Simulation summary

Crystal & Space group & Case & Functional & Remark & Result & experiment \\
\hline
cubic lithium zirconium ruthenium arsenide (LiZrRuAs) & F-43m, no. 216 & - & PET-OMAD-S (machine-learned potential) & - & formation energy from the elements -0.57 eV/atom & - \\
cubic K-Na-Cd-Sn compound KNaCdSn & F-43m, no. 216 & - & PBEsol & - & lowest q = 0 optical phonon frequency ν_opt (minus sign if imaginary) 82.09 1/cm & - \\
trigonal scandium gallium aluminum nitride (ScGaAlN3) & P-3m1, no. 164 & - & PET-OMAD-S (machine-learned potential) & - & G_Hill 156.3 GPa; VRH Young's modulus 380.8 GPa; c11 459.5 GPa; c12 123.3 GPa; c13 88.10 GPa; c33 509.3 GPa & - \\
TaNbMo8 & Cmmm & +2% biaxial strain in the (001) plane & r2SCAN & doubtful & DOS near E_F (about ±0.2 eV) 0.461 states/eV per atom; total energy per atom referenced to zero strain 13.99 meV atom⁻¹ & - \\
D019 Fe3Sn & P63/mmc & +2.4% biaxial strain in the (0001) plane, other dimensions held & PBEsol+DMFT & - & largest persistent d-electron local moment in the paramagnet 2.022 Bohr magnetons; largest instantaneous d-shell moment m_inst 2.457 Bohr magnetons & - \\
tetragonal Cd2PAt & I-42d, no. 122 & - & MN15 & - & calculated band-gap energy 2.52 eV & - \\
BaCaNb2B8 & Immm & - & PBEsol & - & mean atomic volume 11.0 Å^3/atom & - \\
monoclinic Pd-Ag-Sn compound Pd3Ag2Sn & P2/m, no. 10 & - & HSE06 & - & calculated band-gap energy 0.00 eV & - \\
MgYAuGa & F-43m & +2% uniaxial strain along [110], other dimensions held & HSE06 & - & mean Fermi speed 8.807 10⁵ m/s; total energy per atom referenced to zero strain 2.952 meV atom⁻¹; stress along the uniaxial loading direction (positive for tension) 2.277 GPa & - \\
rhombohedral barium nickel bromide (BaNiBr6) & R-3m, no. 166 & - & r2SCAN & - & mean atomic volume 29.4 Å^3/atom & - \\
orthorhombic CN & Pnnm, no. 58 & (010) in-plane biaxial strain of +2.4% & r2SCAN & - & largest N–ligand distance in the first coordination shell 1.492 Å; out-of-plane strain normal to (010) -1.268 % & - \\
orthorhombic barium aluminum silicide (Ba2AlSi) & Amm2, no. 38 & - & PBEsol & - & incompressibility 27 GPa & - \\
GaAlB2N4 & R3m & -1% biaxial strain in the (0001) plane & r2SCAN50 & - & calculated smallest direct gap 8.140 eV & - \\
cubic Ag-Sn compound AgSn2 & Fm-3m, no. 225 & - & WC & doubtful & DOS near E_F (about ±0.2 eV) 0.545 states/eV per atom; mean Fermi speed 10.28 10⁵ m/s & - \\
orthorhombic Sc-Ir-Cu-Ag compound Sc6Ir3CuAg2 & Immm, no. 71 & - & PBEsol & - & mean atomic volume 17.1 Å^3/atom & - \\
chalcopyrite cadmium tin phosphide & - & [110], [001] shear strain component = +3% & HSE06 & - & calculated band-gap energy 1.09 eV & unstrained CdSnP2 (chalcopyrite, I-42d): band gap 1.17 eV (298 K, direct) \\